First-principles data

CH₅NO₂ (#7), pressure: 1 GPa by HSE06+D3(BJ) → V/N 8.3 Å3/atom
CuSnS₃ (#148), -0.75% [0001] uniaxial strain by rSCAN → density of electronic states g(E) within roughly 0.2 eV on either side of the Fermi level 0.670 states/eV per atom
TiPtS₃Se (#156) by optPBE-vdW → softest optical mode frequency at q = 0 (negative if unstable) 15.46 cm⁻¹
Al₃GaSb₂Bi₂ (#42), -2% [010] uniaxial strain by HSE → calculated direct band gap 0.711 eV, strain energy 3.113 meV atom⁻¹, applied uniaxial stress (σ > 0 for tension) -1.645 GPa
HfMo2Si2C5 (P3m1) by r²SCAN → E_form 0.06 eV atom⁻¹
Ga3AlAs2Sb2 (R3m), -2% uniaxial strain along [1-100] by r²SCAN → V/N 25.7 Å3/atom
TaPt (#129) by LDA → density of electronic states g(E) within roughly 0.2 eV on either side of the Fermi level 0.483 states/eV per atom, ⟨vF⟩ 5.135 10⁵ m/s
Ti₃Cu₄ (#139), -1% [001] uniaxial strain by r²SCAN → softest optical mode frequency at q = 0 (negative if unstable) 117.0 cm⁻¹
RbVOCl₄ (#5) by r²SCAN → Hill-averaged shear modulus GH 6.08 GPa, Young's modulus (Voigt–Reuss–Hill average) 15.46 GPa, highest Gamma-point phonon wavenumber of the calculated cell 1056 cm⁻¹, Poisson's ratio from the Hill-averaged bulk and shear moduli 0.270, speed of sound (longitudinal, polycrystalline) 2.661 km s⁻¹, polycrystalline transverse sound velocity 1.493 km s⁻¹
Ag₂Ga₂GeO₆ (#12), pressure: 9 GPa by r²SCAN (remark: without LO-TO splitting) → maximum zone-center phonon frequency (no LO-TO splitting) 663 cm⁻¹
BaMgPH (P63mc) by GGA-PBEsol → softest optical mode frequency at q = 0 (negative if unstable) 68.73 cm⁻¹, mean electronic dielectric constant ε∞ 7.106, orientationally averaged refractive index in the long-wavelength limit 2.666
InB₃As₄ (#115) by GGA-PBEsol → E_form 0.14 eV atom⁻¹
KLiBeTe₂ (#156) by GGA-PBEsol (remark: without LO-TO splitting) → maximum zone-center phonon frequency (no LO-TO splitting) 465 cm⁻¹
Cu₅In (#187) by GGA-PBEsol → ρλ along the c-axis 9.799 10⁻¹⁶ Ω m²
PbCd₂Te₃ (#44) by GGA-PBEsol → softest optical mode frequency at q = 0 (negative if unstable) 18.41 cm⁻¹, mean electronic dielectric constant ε∞ 8.948, orientationally averaged refractive index in the long-wavelength limit 2.991
CaSnPbTe₃ (#44) by LDA → V/N 31.2 Å3/atom
VCuAl (I4mm) by MS1 → density of electronic states g(E) within roughly 0.2 eV on either side of the Fermi level 0.524 states/eV per atom, ⟨vF⟩ 3.493 10⁵ m/s
KNaCdTe₂ (#119) by GGA-PBEsol → orientationally averaged effective hole mass (harmonic average) 0.275 m₀, Hill-averaged shear modulus GH 4.90 GPa, Young's modulus (Voigt–Reuss–Hill average) 13.54 GPa, elastic tensor component C11 39.41 GPa, elastic tensor component C12 9.58 GPa
KGeSb (#160) by SG4 (remark: without LO-TO splitting) → maximum zone-center phonon frequency (no LO-TO splitting) 219 cm⁻¹
ordered GaTe₀.₂₅S₀.₇₅ (#156) by rVV10 → compression modulus 32 GPa
α-Ti (#194), [11̄00] axis strained by -2.4%, remaining dimensions unchanged by r²SCAN → calculated E_gap 0.00 eV; vs experiment: unstrained Ti (P63/mmc): band gap 0 eV (a metal, no gap)
Cs₃As₂Cl₉ (#164) by HSE → V/N 32.2 Å3/atom
Al₃GaN₂As₂ (#35) by r²SCAN (remark: without LO-TO splitting) → maximum zone-center phonon frequency (no LO-TO splitting) 532 cm⁻¹
YCuOS (#129) by PET-OMat-S (machine-learned potential) → compression modulus 92 GPa